First-principles data

Task: estimate the PBEsol+SOC result for hcp La (+1.6% biaxial strain in the (0001) plane, other dimensions held).
Answer: calculated band gap 0.0 eV
Measurements on unstrained La (phase not stated) find a band gap of 0 eV (a metal, no gap).